First-principles data

monoclinic ZrTa3Pt2Ge4 [Cm, no. 8] / r²SCAN+SOC / theoretical bandgap 0.00 eV
orthorhombic WTiMo2S8 [Imm2, no. 44], +2.4% uniaxial deformation along [001], cell otherwise fixed / r²SCAN+D3(BJ) / theoretical bandgap 0.00 eV
tetragonal O [I4/mmm, no. 139], relaxed at 4 GPa from an Fmmm cell / PET-MAD-S 1.6 (machine-learned potential) (remark: doubtful: it includes the strain energy of another functional's geometry) / enthalpy difference with respect to the I4/mmm structure -0.010 meV per atom
monoclinic MgZn2Cl6 [C2/m, no. 12], biaxially strained by -1.5% in the (001) plane / r²SCAN+rVV10 (remark: doubtful) / electron effective mass m* 0.45 m0
trigonal In4SeS [P-3m1, no. 164] / optPBE-vdW / formation energy per atom -0.37 eV per atom
trigonal Pb3Hg3S2Se4 [P-3m1, no. 164] / PET-OMat-S (machine-learned potential) / minimum optical phonon frequency ω_min at the Γ point (imaginary modes negative) -75.88 1/cm
Mg3Ga2O6 [R3m], on the lattice of Mg3In2O6 / r2SCAN (remark: doubtful) / directionally averaged hole effective mass (harmonic mean) 3.330 m0
tetragonal AuAlS2 [P4_2/m, no. 84] / HSE06 / formation energy per atom -0.80 eV per atom